{"compound": "Sc2(SeO3)3", "space_group": "P63/m, No. 176", "method": "r2SCAN with HSE06 band edges", "remark": "only lower bounds", "depth of the n-type pinning level below E_C [eV]": 1.59}
{"compound": "quartz (SiO2)", "space_group": "P3221, No. 154", "system": "Mg-on-Si substitution complexed with a Mg-on-Si substitution (MgSi–MgSi)", "method": "PBE0", "remark": "Mg_Si–Mg_Si can rearrange into a lower defect", "association energy (positive if bound) for (Mg_Si–Mg_Si)′′ formed from Mg_Si′ + Mg_Si′ [eV]": 1.20}
{"compound": "Ca4IrGa3(100) slab", "space_group": "Pmm2, No. 25", "system": "top layer Ca2IrGa, then Ca2Ga2 and, on the other side, top layer Ca2Ga2, then Ca2IrGa", "method": "r²SCAN", "mean surface energy γ [J/m^2]": 0.86, "average tensile surface stress (τ_11 + τ_22)/2 [N/m]": 0.2}
{"compound": "KNa2P3O9", "space_group": "P-1, No. 2", "system": "missing K atom (VK)", "method": "r2SCAN with HSE06 band edges", "remark": "further charges may be stable", "zero-phonon transition energy for electron capture by the q = 0 defect [eV]": 5.23, "lattice relaxation energy for electron capture by the 0 charge state [eV]": 1.61, "average vibrational quantum for electron capture by a centre of charge 0 [meV]": 77, "lower-bound estimate of the Huang–Rhys parameter S for electron trapping in charge state 0": 20.9, "classical barrier for electron capture by multiphonon emission at a center of charge 0 [eV]": 2.04, "emission peak energy for radiative electron capture in charge state 0 [eV]": 3.62}
{"compound": "Ba2Sb3", "space_group": "P21/c", "system": "(10-1) surface, ending in Sb over 4 Sb", "method": "r2SCAN+rVV10", "calculated band gap energy at the crystal face [eV]": 0.52}
{"compound": "Ge(SeO3)2", "space_group": "P21/c, No. 14", "system": "self-trapped electron", "method": "r²SCAN", "E_ST [eV]": 0.71, "E_c − E_t [eV]": 2.71, "energy cost of the lattice distortion [eV]": 2.00, "hopping activation energy E_a [eV]": 0.71}
{"compound": "corundum (Al2O3)", "system": "oxygen divacancy (VO–VO)", "method": "HSE", "metastable (+4/+3) CTL above the VBM [eV]": 3.27, "metastable (+4/+3) CTL below the CBM [eV]": 4.84, "metastable (+3/+2) CTL above the VBM [eV]": 2.67, "metastable (+3/+2) CTL below the CBM [eV]": 5.44}
{"compound": "Ba2V0.5As1.5O7", "space_group": "P-1, No. 2", "system": "random alloy", "method": "HSE", "calculated band gap including spin-orbit coupling [eV]": 5.27}
{"compound": "Ag3PSe4", "space_group": "Pmn21", "system": "Br on Se's site, site 2a at 0 0.81 0.07", "method": "r2SCAN with HSE06 band edges", "(+1/0) CTL above the VBM [eV]": 0.61, "(+1/0) CTL below the CBM [eV]": 0.79, "(0/−1) CTL above the VBM [eV]": 0.69, "(0/−1) CTL below the CBM [eV]": 0.71}
{"compound": "wurtzite BeSe", "system": "F-on-Se substitution (FSe)", "method": "r2SCAN with HSE06 band edges", "unpaired-electron count n_unp at a net charge of +1": 0.00, "unpaired-electron count n_unp at a net charge of 0": 1, "unpaired-electron count n_unp at a net charge of -1": 0.00}
{"compound": "Y3Mg7Ru", "space_group": "P63/mmc, No. 194", "system": "dilute Rh solute", "method": "r²SCAN", "remark": "it replaces Ru", "enthalpy of solution at saturation [eV]": 0.07, "solute misfit volume [Å³ per solute atom]": 1.0}
{"compound": "normal spinel Mg2TiO4", "space_group": "Fd-3m, No. 227", "system": "Mg self-interstitial (Mg_i), defect formation energy minimized over growth conditions", "method": "r2SCAN with HSE06 band edges", "remark": "further charges may be stable", "midgap formation energy [eV]": 1.69}